{"compound": "a-SiO2 with 4.1 surface OH sites per nm²", "system": "band of the twist of CH2 bonded to two C (mixed with the twist of CH2 bonded to C and N; the higher in wavenumber of 2 such; one mode per cell) at the reacting site after the step O-H* + SiMe3(NC4H8) → O-SiMe2(NC4H8)* + CH4, A_cell = 1.5 nm²", "method": "rev-vdW-DF2", "remark": "such values missed their lab check in r2SCAN+rVV10; one small patch, and a learned potential made the glass; the product may have lower forms", "harmonic wavenumber [1/cm]": 1168}